{"compound": "HgScO2", "space_group": "R-3m", "method": "r²SCAN+rVV10", "width of the clear window above the lowest plasmon [eV]": 0.93, "width of the hyperbolic range of photon energy [eV]": 0.17, "chroma C*": 10, "lightness L*": 51, "redness a*": -9, "yellowness b*": -6}
{"compound": "BeTeCl2", "space_group": "I-4m2", "method": "r²SCAN+rVV10", "width of the clear window above the lowest plasmon [eV]": 3.17, "width of the hyperbolic range of photon energy [eV]": 1.95, "chroma C*": 2, "lightness L*": 88, "redness a*": 0.00, "yellowness b*": -2}
{"compound": "B2 RuGa", "method": "DFT (r2SCAN)", "width of the clear window above the lowest plasmon [eV]": 0.00, "width of the hyperbolic range of photon energy [eV]": 0.00, "chroma C*": 17, "lightness L*": 63, "redness a*": -3, "yellowness b*": -16}
{"compound": "rutile TaO2", "space_group": "P42/mnm", "method": "DFT (r2SCAN)", "width of the clear window above the lowest plasmon [eV]": 0.97, "width of the hyperbolic range of photon energy [eV]": 1.77, "chroma C*": 0.00, "lightness L*": 66, "redness a*": 0.00, "yellowness b*": 0.00}
{"compound": "2H-TaTe2", "method": "r²SCAN+rVV10", "width of the clear window above the lowest plasmon [eV]": 0.00, "width of the hyperbolic range of photon energy [eV]": 0.11, "chroma C*": 5, "lightness L*": 67, "redness a*": -5, "yellowness b*": 1}
{"compound": "Cs2Ag3BH4", "space_group": "R3m", "method": "r²SCAN+rVV10", "width of the clear window above the lowest plasmon [eV]": 0.14, "width of the hyperbolic range of photon energy [eV]": 0.76, "chroma C*": 13, "lightness L*": 67, "redness a*": -2, "yellowness b*": 13}
{"compound": "PdBr2F", "space_group": "Immm", "method": "r²SCAN+rVV10", "width of the clear window above the lowest plasmon [eV]": 3.63, "width of the hyperbolic range of photon energy [eV]": 0.89, "least plasma energy over polarisations [eV]": 1.96, "plasmonic quality −ε1/ε2 at 1550 nm": 2.19, "reflectance at 1550 nm [%]": 45}
{"compound": "BaI2F", "space_group": "P4/nmm", "method": "DFT (r2SCAN)", "width of the clear window above the lowest plasmon [eV]": 2.84, "width of the hyperbolic range of photon energy [eV]": 2.27, "chroma C*": 56, "lightness L*": 79, "redness a*": -11, "yellowness b*": 55}
{"compound": "BaSi2", "space_group": "P6/mmm", "method": "DFT (r2SCAN)", "width of the clear window above the lowest plasmon [eV]": 0.00, "width of the hyperbolic range of photon energy [eV]": 0.09, "chroma C*": 23, "lightness L*": 67, "redness a*": 21, "yellowness b*": 8}
{"compound": "InHf2N3", "space_group": "R-3m", "method": "r²SCAN+rVV10", "width of the clear window above the lowest plasmon [eV]": 0.27, "width of the hyperbolic range of photon energy [eV]": 0.00, "chroma C*": 9, "lightness L*": 62, "redness a*": 8, "yellowness b*": 2}
{"compound": "MgTi3N4", "space_group": "Pm-3m", "method": "DFT (r2SCAN)", "width of the clear window above the lowest plasmon [eV]": 0.00, "width of the hyperbolic range of photon energy [eV]": 0.00, "chroma C*": 19, "lightness L*": 51, "redness a*": -4, "yellowness b*": -18}
{"compound": "Cu2BeZn", "space_group": "Fm-3m", "method": "DFT (r2SCAN)", "width of the clear window above the lowest plasmon [eV]": 0.01, "width of the hyperbolic range of photon energy [eV]": 0.00, "chroma C*": 30, "lightness L*": 98, "redness a*": -11, "yellowness b*": 27}